- Tl3TeBr (C2/m): SevenNet-l3i5 (machine-learned potential) softest optical mode frequency at q = 0 (negative if unstable) 17.13 1/cm
- Y3Ni2Au (P4/mmm): MACE-MPA-0 (machine-learned potential) softest optical mode frequency at q = 0 (negative if unstable) 44.97 1/cm
- Hf2CSe MAX phase: DFT-PBEsol softest optical mode frequency at q = 0 (negative if unstable) 74.56 1/cm, phonon-limited in-plane resistivity ρ_ab at 300 K 11.21 μΩ·cm, phonon-limited resistivity along the c axis at 300 K 18.27 μΩ·cm, λ_ep 0.121, electronic MFP λ_e (T = 300 K) 26.47 nm
- BSiSbN4 (R3): PET-OMat-S (machine-learned potential) softest optical mode frequency at q = 0 (negative if unstable) -74.62 1/cm
- WMoPt4 (P4/mmm), +2.4% uniaxial strain along [001]: DFT (r2SCAN) softest optical mode frequency at q = 0 (negative if unstable) 37.12 1/cm
- ordered Mn2Ga0.5Al0.5 (Cmmm), -1.2% equibiaxial strain in (001): DFT (r2SCAN) softest optical mode frequency at q = 0 (negative if unstable) 205.4 1/cm
- InGa5P3Sb3 (P3m1): MACE-MPA-0 (machine-learned potential) softest optical mode frequency at q = 0 (negative if unstable) 27.64 1/cm
- ordered Mg0.5Hg0.5SnAs1.5P0.5 (P1), +0.75% equibiaxial strain in (001): DFT (r2SCAN) softest optical mode frequency at q = 0 (negative if unstable) 40.59 1/cm
- ScRhPtAu (Pmmm): DFT-PBEsol softest optical mode frequency at q = 0 (negative if unstable) 98.52 1/cm
- Ba2Ir2CoRhB4 (C222): DFT-PBEsol softest optical mode frequency at q = 0 (negative if unstable) 80.45 1/cm
- BaS2O6 (R3), in the CaS2O6 lattice: SevenNet-0+D3(BJ) (machine-learned potential) softest optical mode frequency at q = 0 (negative if unstable) 47.15 1/cm
- BeMg3Se4 (I-42m): DFT (r2SCAN) softest optical mode frequency at q = 0 (negative if unstable) 91.31 1/cm
- Sr2Mn2OTe2F2 (I4/mmm), ε_[110] = -1%, uniaxial: hybrid DFT (HSE06) softest optical mode frequency at q = 0 (negative if unstable) 70.67 1/cm
- Ga2Al2BN5 (Imm2): DFT (r2SCAN) softest optical mode frequency at q = 0 (negative if unstable) 94.28 1/cm
- HgCuSTe (R3m): MACE-MPA-0 (machine-learned potential) softest optical mode frequency at q = 0 (negative if unstable) 20.42 1/cm
- CdSc3N (Pm-3m): DFT (r2SCAN) softest optical mode frequency at q = 0 (negative if unstable) 140.3 1/cm
- GeSn2Se6 (C2/m): r2SCAN+rVV10 softest optical mode frequency at q = 0 (negative if unstable) 41.10 1/cm
- Mn2CrSn (F-43m): PET-OMat-S (machine-learned potential) softest optical mode frequency at q = 0 (negative if unstable) 158.3 1/cm
- YCuZnAl2 (I4mm): DFT-PBEsol softest optical mode frequency at q = 0 (negative if unstable) 119.5 1/cm, phonon-limited in-plane resistivity ρ_ab at 300 K 9.747 μΩ·cm, phonon-limited resistivity along the c axis at 300 K 12.04 μΩ·cm, λ_ep 0.280, electronic MFP λ_e (T = 300 K) 12.02 nm
- CsB3S5 (P1): DFT-PBEsol softest optical mode frequency at q = 0 (negative if unstable) 52.69 1/cm, average high-frequency dielectric constant 4.209, n_avg (long-wavelength limit, mean over directions) 2.051
- Pd3AuInSn (P3m1): SevenNet-l3i5 (machine-learned potential) softest optical mode frequency at q = 0 (negative if unstable) 43.95 1/cm
- Zr4CO (P2/m): HSEsol softest optical mode frequency at q = 0 (negative if unstable) 123.3 1/cm
- Ca4BiS2I (I4/mmm): DFT (LDA) softest optical mode frequency at q = 0 (negative if unstable) 55.67 1/cm
- IrPd3 (Pm-3m): vdW-DF-cx softest optical mode frequency at q = 0 (negative if unstable) 145.7 1/cm
- sodalite-type Mg4P6N12S: MACE-MPA-0 (machine-learned potential) softest optical mode frequency at q = 0 (negative if unstable) 165.2 1/cm
- Ca4MgTe5 (Immm), +1% equibiaxial strain in (001): DFT (r2SCAN) softest optical mode frequency at q = 0 (negative if unstable) -64.89 1/cm, average high-frequency dielectric constant 6.157, n_avg (long-wavelength limit, mean over directions) 2.481
- CrPdNi4 (F-43m), on the lattice of WPdNi4: PET-OMat-S (machine-learned potential) softest optical mode frequency at q = 0 (negative if unstable) 49.23 1/cm
- TiZn2Si (P4/mmm), -1% biaxial strain in the (001) plane: MACE-MPA-0 (machine-learned potential) softest optical mode frequency at q = 0 (negative if unstable) 137.1 1/cm
- Mn2CoAl (P4mm): DFT (r2SCAN) softest optical mode frequency at q = 0 (negative if unstable) 189.0 1/cm
- In2C3N6 (C2/m), ε_[100] = +1.5%, uniaxial: DFT (r2SCAN) softest optical mode frequency at q = 0 (negative if unstable) 40.57 1/cm
- LaLuO3 (Pnma), +2% biaxial strain in the (001) plane: DFT-PBEsol softest optical mode frequency at q = 0 (negative if unstable) 74.31 1/cm, average high-frequency dielectric constant 4.753, n_avg (long-wavelength limit, mean over directions) 2.180
- MgSiPBi (I212121): hybrid DFT (HSE06) softest optical mode frequency at q = 0 (negative if unstable) 68.87 1/cm